Simulation summary

[r2SCAN+U] KMnCl₂F₂ (P4/mmm): largest atomic moment = 3.55 μB, magnetisation = 0.38 T, size of the spin polarisation at Fermi level = 100 %, lead of parallel spins over the best other order = 10 meV per magnetic atom
[r2SCAN+U] La₂CoMoO₆ (P2₁/c): largest atomic moment = 2.59 μB, magnetisation = 0.00 T, lead of parallel spins over the best other order = -14 meV per magnetic atom
[r2SCAN+U+rVV10] KMnBr3 (Pnma): largest atomic moment = 4.54 μB, magnetisation = 0.00 T, lead of parallel spins over the best other order = -27 meV per magnetic atom
[r2SCAN+U] FeO(SO₄) (P4/n): largest atomic moment = 3.42 μB, magnetisation = 0.62 T, size of the spin polarisation at Fermi level = 95 %, lead of parallel spins over the best other order = -8 meV per magnetic atom
[r2SCAN+U+rVV10] Mn(OH)3 (P212121): largest atomic moment = 3.38 μB, magnetisation = 0.88 T, lead of parallel spins over the best other order = 4 meV per magnetic atom
[PBE+U] FeVO3 (R3c): largest atomic moment = 3.76 μB, magnetisation = 0.00 T, lead of parallel spins over the best other order = -182 meV per magnetic atom; vs measured: FeVO3 (phase not stated): saturation moment per atom = 0.03 μB (4.2 K, at 11 kG, weak net moment, vibrating coil magnetometer)
[r2SCAN] Ca₂Co₃Fe₂O₁₀ (P1): largest atomic moment = 3.78 μB, lead of parallel spins over the best other order = -6 meV per magnetic atom
[r2SCAN+rVV10] ReNBr₃ (P-1): largest atomic moment = 0.29 μB, magnetisation = 0.00 T, lead of parallel spins over the best other order = -7 meV per magnetic atom
[r2SCAN] Ba2FeSbO6 (P3m1) (remark: the magnetic order is undecided): largest atomic moment = 3.92 μB, magnetisation = 0.14 T, lead of parallel spins over the best other order = -186 meV per magnetic atom
[r2SCAN] KNi2F6 (Fm-3m): largest atomic moment = 1.39 μB, magnetisation = 0.31 T, size of the spin polarisation at Fermi level = 100 %, lead of parallel spins over the best other order = 8 meV per magnetic atom
[r2SCAN] V₂Co₃Si (P6₃/mmc): largest atomic moment = 1.45 μB, magnetisation = 0.00 T, size of the spin polarisation at Fermi level = 0.0 %, lead of parallel spins over the best other order = -24 meV per magnetic atom
[r2SCAN] Rb₂K₂RhO₄ (C2/m): largest atomic moment = 1.34 μB, magnetisation = 0.00 T, lead of parallel spins over the best other order = -1 meV per magnetic atom
[r2SCAN] CrThS₃ (P2₁/m): largest atomic moment = 3.30 μB, magnetisation = 0.00 T, lead of parallel spins over the best other order = -30 meV per magnetic atom
[r2SCAN] Zr₂FeH₅ (I4cm): largest atomic moment = 1.27 μB, magnetisation = 0.00 T, size of the spin polarisation at Fermi level = 0.0 %
[r2SCAN] Cu2MgO3 (Pmmn): largest atomic moment = 0.56 μB, magnetisation = 0.00 T, lead of parallel spins over the best other order = -115.3 meV per magnetic atom; vs measured: ordered moment = 0.32 μB (for Cu, very low temperature)
[r2SCAN] LiMoP2O7 (C2): largest atomic moment = 1.71 μB, magnetisation = 0.00 T, lead of parallel spins over the best other order = -3.3 meV per magnetic atom